DFT (PBEsol) gives TaAsO5 in #129 (remark: doubtful) a mh* (harmonic average over directions) of 2.775 m0.